Computed values

Calculations on trigonal BaFeRhO6 (space group P312) (at 1.5 GPa) with HSE (remark: doubtful) yield a largest spin moment on one atom of 2.713 μB.